Computed values

LAK on r²SCAN geometries predicts that an O atom (bonded to 3 In and 1 Ga at 1.90 to 2.56 Å) in amorphous indium-gallium oxide (2:1 In:Ga) (defect-free, quenched sample 3) (remark: such values missed their lab check; a learned potential made the glass) has a ¹⁷O QCC (C_Q) of 2.98 MHz.
r²SCAN predicts that an O atom (bonded to 3 Ga; 3.04 Å from the defect) at an O vacancy holding one H (charge -1; as H on metal; the missing O was bonded to 1 In and 2 Ga; nearest metals Ga at 1.7 Å, Ga at 1.9 Å, In at 2.2 Å, In at 3.2 Å and Ga at 3.5 Å) in amorphous indium-gallium oxide (1:2 In:Ga) (remark: such values missed their lab check; a learned potential made the glass; the structure isn't a minimum in HSE06; metals trap two of the electrons, and in HSE06 such forms are almost never as stable as charge +1) has a ¹⁷O QCC (C_Q) of 6.40 MHz and a quadrupolar asymmetry parameter η<sub>Q</sub> of 0.52.
r²SCAN with semicore states predicts that an O atom (bonded to 1 In and 2 Ga at 1.84 to 2.15 Å) in amorphous indium-gallium oxide (1:5 In:Ga) (defect-free, quenched sample 3) (remark: such values missed their lab check; a learned potential made the glass) has a ¹⁷O QCC (C_Q) of 5.43 MHz.
HSE06 on r²SCAN geometries predicts that an O atom (bonded to 1 In, 1 Ga and 1 Zn; 3.05 Å from the defect) at interstitial H (charge -1; as a hydroxyl; nearest metals Ga at 2.6 Å, Ga at 2.6 Å, Ga at 2.8 Å, Ga at 3.4 Å and Zn at 3.4 Å) in amorphous multicomponent oxide with In, Ga and Zn cations in a mole ratio of 2:3:1 (remark: such values missed their lab check; a learned potential made the glass; it may ionize in a larger cell; metals trap two of the electrons, and in HSE06 such forms are almost never as stable as charge +1) has a ¹⁷O QCC (C_Q) of 5.13 MHz.
r²SCAN predicts that an O atom (bonded to 4 Zn; 3.37 Å from the defect) at an O vacancy holding one H (charge +1; as H on metal; the missing O was bonded to 1 Ga and 2 Zn; nearest metals Zn at 1.7 Å, Zn at 1.9 Å, Ga at 2.4 Å, Zn at 2.8 Å and Zn at 2.8 Å) in amorphous gallium-zinc oxide (1:5 Ga:Zn) (remark: such values missed their lab check; a learned potential made the glass) has a ¹⁷O QCC (C_Q) of 2.15 MHz and a quadrupolar asymmetry parameter η<sub>Q</sub> of 0.79.
r²SCAN with semicore states gives an O atom (bonded to 2 Ga and 1 Zn at 1.84 to 1.96 Å) (the lower in coupling of 2 such) in amorphous gallium-zinc oxide (2:1 Ga:Zn) (defect-free, quenched sample 8) (remark: such values missed their lab check; a learned potential made the glass) a ¹⁷O QCC (C_Q) of 2.57 MHz.
r²SCAN gives an O atom (bonded to 2 Ga and 2 Zn; 2.69 Å from the defect) at an O vacancy holding one H (charge -1; as H on metal; the missing O was bonded to 1 In, 1 Ga and 2 Zn; nearest metals Zn at 1.5 Å, Ga at 1.7 Å, Zn at 2.0 Å, In at 2.6 Å and Ga at 3.5 Å) in amorphous In-Ga-Zn oxide (In:Ga:Zn = 1:3:6) (remark: such values missed their lab check; a learned potential made the glass; metals trap two of the electrons, and in HSE06 such forms are almost never as stable as charge +1; the sign means little, as η is near 1) a ¹⁷O QCC (C_Q) of 2.56 MHz and a quadrupolar asymmetry parameter η<sub>Q</sub> of 0.95.
LAK on r²SCAN geometries predicts that an O atom (bonded to 1 In and 2 Ga; to 3 Ga without the defect; 3.94 Å from the defect) at an O vacancy holding one H (charge -1; as H on metal; the missing O was bonded to 1 In and 2 Ga; nearest metals Ga at 1.7 Å, In at 2.0 Å, Ga at 3.0 Å, Ga at 3.5 Å and Ga at 3.5 Å) in amorphous In-Ga oxide (In:Ga = 1:1) (remark: such values missed their lab check; a learned potential made the glass; it may ionize in a larger cell; metals trap two of the electrons, and in HSE06 such forms are almost never as stable as charge +1; includes a lasting rearrangement of the glass) has a ¹⁷O QCC (C_Q) of 3.62 MHz.
LAK on r²SCAN geometries predicts that an O atom (bonded to 3 Ga; 2.57 Å from the defect) at interstitial H (charge -1; as H on metal; nearest metals Ga at 1.5 Å, Zn at 2.1 Å, Ga at 2.7 Å, Zn at 2.9 Å and Ga at 3.1 Å) in amorphous Ga-Zn oxide (Ga:Zn = 1:1) (remark: such values missed their lab check; a learned potential made the glass; usually not the lowest form at this charge) has a ¹⁷O QCC (C_Q) of 5.10 MHz.
LAK on r²SCAN geometries predicts that an O atom (bonded to 3 In; to 4 In without the defect; 3.67 Å from the defect) at interstitial H (charge -1; as a hydroxyl; nearest metals Ga at 2.4 Å, In at 2.7 Å, In at 2.7 Å, In at 2.9 Å and In at 3.1 Å) in amorphous multicomponent oxide with In, Ga and Zn cations in a mole ratio of 4:1:1 (remark: such values missed their lab check; a learned potential made the glass; metals trap two of the electrons, and in HSE06 such forms are almost never as stable as charge +1; includes a lasting rearrangement of the glass) has a ¹⁷O QCC (C_Q) of 3.33 MHz.
HSE06 on r²SCAN geometries predicts that an O atom (bonded to 2 In and 1 Ga; 2.62 Å from the defect) at interstitial H (charge -1; as H on metal; nearest metals In at 1.9 Å, In at 1.9 Å, Zn at 2.3 Å, In at 2.7 Å and Ga at 3.3 Å) in amorphous multicomponent oxide with In, Ga and Zn cations in a mole ratio of 3:2:1 (remark: such values missed their lab check; a learned potential made the glass; usually not the lowest form at this charge) has a ¹⁷O QCC (C_Q) of 4.50 MHz.
r²SCAN with semicore states predicts that an O atom (bonded to 2 In and 2 Zn at 2.01 to 2.22 Å) in amorphous multicomponent oxide with In, Ga and Zn cations in a mole ratio of 5:1:3 (defect-free, quenched sample 6) (remark: such values missed their lab check; a learned potential made the glass) has a ¹⁷O QCC (C_Q) of 2.45 MHz.
HSE06 on r²SCAN geometries gives an O atom (bonded to 3 In and 1 Zn; 3.88 Å from the defect) at interstitial H (charge -1; as H on metal; nearest metals Zn at 1.6 Å, Zn at 1.7 Å, In at 2.9 Å, In at 3.3 Å and Zn at 3.6 Å) in amorphous In-Zn oxide (In:Zn = 2:1) (remark: such values missed their lab check; a learned potential made the glass; usually not the lowest form at this charge; includes a lasting rearrangement of the glass) a ¹⁷O QCC (C_Q) of 1.99 MHz.
r²SCAN predicts that an O atom (bonded to 1 In and 2 Zn; to 1 In and 3 Zn without the defect; 2.73 Å from the defect) at an O vacancy holding two H (charge 0; as two H on metals; the missing O was bonded to 4 Zn; nearest metals Zn at 1.7 Å, Zn at 2.0 Å, Zn at 2.1 Å, Zn at 2.6 Å and In at 3.1 Å) in amorphous indium-zinc oxide (1:5 In:Zn) (remark: such values missed their lab check; a learned potential made the glass) has a ¹⁷O QCC (C_Q) of 4.82 MHz and a quadrupolar asymmetry parameter η<sub>Q</sub> of 0.63.
r²SCAN with semicore states predicts that an O atom (bonded to 2 In, 1 Ga and 1 Zn at 1.99 to 2.23 Å) in amorphous multicomponent oxide with In, Ga and Zn cations in a mole ratio of 1:2:1 (defect-free, quenched sample 5) (remark: such values missed their lab check; a learned potential made the glass) has a ¹⁷O QCC (C_Q) of 4.96 MHz.
r²SCAN predicts that an O atom (bonded to 2 In and 1 Ga; 3.68 Å from the defect) at an O vacancy with one H 3.6 Å away (charge -1; as H on metal; the missing O was bonded to 3 In; the metals nearest to the vacant site are Ga at 1.7 Å, In at 1.7 Å, In at 2.3 Å, In at 3.1 Å and In at 3.1 Å) in amorphous multicomponent oxide with In, Ga and Zn cations in a mole ratio of 3:1:1 (remark: such values missed their lab check; a learned potential made the glass; it may ionize in a larger cell; metals trap two of the electrons, and in HSE06 such forms are almost never as stable as charge +1) has a ¹⁷O QCC (C_Q) of 4.92 MHz and a quadrupolar asymmetry parameter η<sub>Q</sub> of 0.51.
LAK on r²SCAN geometries gives an O atom (bonded to 3 Ga and 1 Zn; 3.99 Å from the defect) at an O vacancy holding two H (charge +2; as one H on metal and a hydroxyl; the missing O was bonded to 2 Ga and 1 Zn; nearest metals Ga at 1.8 Å, Ga at 2.1 Å, Zn at 2.5 Å, Ga at 2.9 Å and Ga at 3.1 Å) in amorphous gallium-zinc oxide (5:1 Ga:Zn) (remark: such values missed their lab check; a learned potential made the glass) a ¹⁷O QCC (C_Q) of -2.45 MHz.
LAK on r²SCAN geometries gives an O atom (bonded to 1 In and 3 Zn; 2.58 Å from the defect) at interstitial H (charge -1; as H on metal; nearest metals Zn at 1.7 Å, Zn at 2.0 Å, In at 2.0 Å, In at 2.8 Å and Zn at 3.3 Å) in amorphous indium-zinc oxide (1:2 In:Zn) (remark: such values missed their lab check; a learned potential made the glass; it may ionize in a larger cell; usually not the lowest form at this charge; the sign means little, as η is near 1) a ¹⁷O QCC (C_Q) of -2.71 MHz.
HSE06 on r²SCAN geometries gives an O atom (bonded to 4 Zn; 3.63 Å from the defect) at an O vacancy (charge +2; the missing O was bonded to 1 Ga and 3 Zn; nearest metals Zn at 2.5 Å, Zn at 2.7 Å, Zn at 2.8 Å, Zn at 2.9 Å and Ga at 3.0 Å) in amorphous gallium-zinc oxide (1:2 Ga:Zn) (remark: such values missed their lab check; a learned potential made the glass; includes a lasting rearrangement of the glass) a ¹⁷O QCC (C_Q) of 1.72 MHz.
HSE06 on r²SCAN geometries predicts that an O atom (bonded to 3 In and 1 Ga; 3.95 Å from the defect) at an O vacancy with one H 4.0 Å away (charge -1; as H on metal; the missing O was bonded to 2 In and 2 Zn; the metals nearest to the vacant site are In at 1.3 Å, In at 1.7 Å, In at 2.8 Å, Zn at 3.8 Å and Ga at 3.8 Å) in amorphous multicomponent oxide with In, Ga and Zn cations in a mole ratio of 3:1:2 (remark: such values missed their lab check; a learned potential made the glass; metals trap two of the electrons, and in HSE06 such forms are almost never as stable as charge +1) has a ¹⁷O QCC (C_Q) of -1.99 MHz.